With HSE06+D3(BJ), we obtain for α-Bi2SeO5 (+1.6% uniaxial strain along [001], other dimensions held) a theoretical min. direct gap of 4.200 eV.

With r2SCAN+D3(BJ), we obtain for Al4S4IClBr2 (space group P1, no. 1) an electron effective mass m* of 0.54 mₑ.

With r2SCAN+rVV10, we obtain for Co4PdPt3 (space group I4/mmm, no. 139) a theoretical energy gap of 0.00 eV.

Calculations on hcp Pd (space group P63/mmc) with LDA yield a N(E) within ~0.2 eV of EF of 2.293 states/eV per atom, a polycrystalline shear modulus in the Voigt-Reuss-Hill approximation of 46.32 GPa, an E_VRH of 130.0 GPa, an elastic tensor component C11 of 305.0 GPa, an elastic tensor component C12 of 213.6 GPa and an elastic tensor component C13 of 163.6 GPa. When Pd (Fm-3m) is measured, the shear modulus is 48.3 GPa and the Young's modulus is 117 GPa (cold worked).

With GAM, we obtain for Cs2Se (space group Fm-3m) a theoretical energy gap of 1.30 eV.

Calculations on BeZnCdS2Se (space group P21, no. 4) with PET-OMAD-S (machine-learned potential) yield an average volume per atom of 19.8 Å³/atom.

With PET-MAD-S 1.6 (machine-learned potential), we obtain for La4CSeS2 (space group P2/m, no. 10) (remark: without LO-TO splitting) an ω_max(Γ) of 334 cm⁻¹.

Calculations on WRu2VC4 (space group Pmm2, no. 25) with HSE06 yield a N(E) within ~0.2 eV of EF of 0.120 states/eV per atom.